DFT results

monoclinic Ti5Ru in C2/m, monoclinic, (10-1) surface by DFT-r2SCAN => surface energy σ 2.06 J/m2
monoclinic CaCoSi2 in P21/m, monoclinic by DFT-r2SCAN => shear modulus μ 69 GPa, modulus of elasticity in tension 171 GPa
orthorhombic SnGeO4 in Cmmm, orthorhombic by r²SCAN's bands fitted to HSE06's (with spin-orbit coupling) => band-gap energy of the bands employed, from HSE06 with spin-orbit coupling (SOC) 3.06 eV
La3YO6 in R-3, (21-34) surface by DFT-r2SCAN => surface energy σ 0.98 J/m2
rhombohedral La2FeAlO6 in R-3, rhombohedral, temperature: 300 by Boltzmann equation in the hybrid HSE06 (remark: without scattering by spins) => direction-averaged lattice thermal conductivity κ_lat at room temperature from the HSE06 phonon BTE 3.16 W m-1 K-1, lattice thermal conductivity along the least conductive direction at room temperature (BTE, HSE06) 2.99 W m-1 K-1, lattice thermal conductivity anisotropy ratio κ_max/κ_min at room temperature (BTE, HSE06) 1.18
spinel MgIn2O4 in Fd-3m, cubic by r²SCAN+rVV10 => formation enthalpy -2.18 eV per atom
rhombohedral Pd3Te8 in R-3, rhombohedral by DFT-r2SCAN => principal plasma energy ratio ħω_p,mid/ħω_p,max 0.67, integrated solar absorptance A_sol of an optically flat surface 33 %, daylight transmittance at a film thickness of 10 nm 24 %, negative of the ratio of the real to the imaginary part of the permittivity at 800 nm 0.51, 800 nm reflectivity 64 %, reflectance contrast between polarisations at 800 nm 21 points
tetragonal CsLaNb2O7 in P4/mmm, tetragonal by DD-RSH-CAM with spin-orbit coupling => computed DD-RSH-CAM minimum direct gap minus fundamental gap 0.23 eV